PET-MAD-S 1.6 (machine-learned potential) run on tetragonal Y4Zr4Pb3Sb (I4mm) finished: shear modulus (VRH average) = 36.39 GPa, E_Hill = 91.70 GPa, maximum phonon frequency at Γ (simulation cell) = 203.0 1/cm, mixing energy relative to YZrPb and YZrSb in the P4/nmm structure = 5.493 meV/atom, Hill-averaged Poisson ratio = 0.260, longitudinal wave speed c_L in a polycrystal = 3.850 km s⁻¹
DFT (PBEsol) run on orthorhombic CsKFeGeTe4 (I222) finished: shear modulus (VRH average) = 8.69 GPa, E_Hill = 22.62 GPa, maximum phonon frequency at Γ (simulation cell) = 244.2 1/cm, max. atomic spin moment m_s = 3.240 μB, mixing energy relative to K2FeGeTe4 and Cs2FeGeTe4 in the I-42m structure = 10.28 meV/atom, Hill-averaged Poisson ratio = 0.301